Simulation summary

amorphous Ga-Zn-O with Ga:Zn = 5:1, 102 O atoms, quenched structure 8, no defects
functional: r2SCAN with semicore states
remark: such values missed their lab check; a learned potential made the glass
mean absolute ¹⁷O quadrupolar coupling constant C_Q over all sites: 4.84 MHz
⟨abs(C_Q)⟩ of ¹⁷O over the 84 sites with 3 metal–O bonds each: 5.22 MHz
⟨abs(C_Q)⟩ of ¹⁷O over the 16 sites with 4 metal–O bonds each: 2.82 MHz

amorphous In-Ga-Zn oxide (In:Ga:Zn = 3:2:1), 102 O atoms, defect-free, quenched sample 5
functional: r2SCAN with semicore states
remark: such values missed their lab check; a learned potential made the glass
mean absolute ¹⁷O quadrupolar coupling constant C_Q over all sites: 3.62 MHz
⟨abs(C_Q)⟩ of ¹⁷O over the 48 sites with 3 metal–O bonds each: 4.79 MHz
⟨abs(C_Q)⟩ of ¹⁷O over the 51 sites with 4 metal–O bonds each: 2.58 MHz
⟨abs(C_Q)⟩ of ¹⁷O over the 3 sites with 5 metal–O bonds each: 2.46 MHz

amorphous In-Zn-O with In:Zn = 2:1, no defects
functional: DFT-r2SCAN
remark: such values missed their lab check; a learned potential made the glass
¹⁷O C_Q magnitude averaged over sites and over 8 quenched models: 2.76 MHz
mean absolute ¹⁷O quadrupolar coupling constant C_Q (minimum of 8 quenched samples): 2.62 MHz
mean absolute ¹⁷O quadrupolar coupling constant C_Q (maximum of 8 quenched samples): 2.95 MHz
1σ scatter of the mean quadrupole coupling constant magnitude C_Q of ¹⁷O over 8 quenched samples: 0.10 MHz
mean size of the quadrupole coupling C_Q of ⁶⁷Zn, mean over 8 quenched samples: 20.7 MHz
mean size of the quadrupole coupling C_Q of ⁶⁷Zn, lowest of 8 quenched samples: 19.6 MHz